DFT results

At the r²SCAN level, tetragonal La2CoPt3Ge4 (#115) (antiferromagnetic order between adjacent (100) planes) (remark: doubtful: it includes the strain energy of another functional's geometry) shows an energy relative to the ferromagnetic start of 68.07 meV per Co atom.
According to TM, double perovskite MgLa2GeO6 has a formation energy of -3.03 eV per atom.
According to r2SCAN+rVV10, trigonal InGeTe3 (#162) has a volume of 32.0 Å³ per atom.
At the GGA-PBEsol level, monoclinic Ga5AlN3Sb3 (#8) shows a density of states within about 0.4 eV of the Fermi level of 0.216 states/eV per atom.
According to LDA, AuAlS2 (P42/m) has an electron effective mass of 0.71 electron masses.
At the mBEEF level, tetragonal Sc4In3N7 (#139) (pressurized to 3 GPa) shows a hole mass (harmonic mean over directions) of 0.500 m_e and a median energy of the optical transitions of 5.628 eV.
At the BLYP level, monoclinic Na2LaYS4 (#10) (remark: doubtful) shows an electron effective mass of 0.62 electron masses.
At the GGA-PBEsol level, orthorhombic Ba2HfS4 (#55) shows a calculated smallest direct gap of 1.293 eV.
According to GGA-PBEsol, tetragonal Ti2PdRh5 (#139) has a volume of 13.8 Å³ per atom.
According to r2SCAN-L, orthorhombic Ag2SnBiTe4 (#74) (Imma-type order, 62% pairs of dissimilar atoms) (remark: doubtful: it includes the strain energy of another functional's geometry) has an energy relative to the P2/m order of 52.45 meV/atom.
According to HSE06, Ga2Se3 (P61) has a calculated smallest direct gap of 1.956 eV. In experiments on Ga2Se3 (α, sphalerite, F-43m), the smallest direct gap is 2.1 eV.
At the r²SCAN level, BaCdBiF (P4/nmm) shows an electron effective mass of 0.18 electron masses.